formula  space group  functional  HSE06 hole complexity factor  smallest principal hole effective mass (HSE06) [m_0]  HSE06 hole effective mass along the heaviest direction [m_0]  minimum same-k energy spacing between the topmost valence band and the next near the valence band maximum in HSE06 [eV]  assured hole complexity factor calculated with the HSE06 hybrid functional  assured m*_DOS,h (HSE06) [m_0]
rhombohedral AlSiP  R3m  HSE  1.3  0.47  1.73  0.04  1.3  0.72
monoclinic InAgCaSe3  Cm  HSE  7.0  0.27  27.66  0.39  5.0  2.11
triclinic Cs2PSe5  P-1  HSE  2.0  1.23  15.82  0.06  2.0  3.41
orthorhombic Al2SrS4  Cccm  HSE  4.5  0.61  1.98  0.00  3.1  2.33
monoclinic SnIn2Se4  C2/m  HSE  1.6  0.16  1.50  1.48  1.6  0.37
monoclinic CsSb5S8  Cm  HSE  4.2  0.75  8.63  0.11  2.2  2.39
Mg3MoN4  Pmn21  HSE  2.6  1.48  2.73  0.00  1.0  1.89
monoclinic Ga2O3  -  HSE  3.7  2.13  5.44  0.18  2.1  4.69
monoclinic TiZr3Pb4O12  Pm  HSE  2.1  0.59  1.38  0.01  2.1  1.23
orthorhombic Ag3PSe4  Pmn21  HSE  3.1  0.58  4.95  0.00  3.1  2.30
trigonal Be2CaP2  P-3m1  HSE  1.2  0.33  0.63  0.04  1.2  0.44
BiGa2Se4  P4/nnc  HSE  1.9  0.97  7.68  0.00  1.9  2.05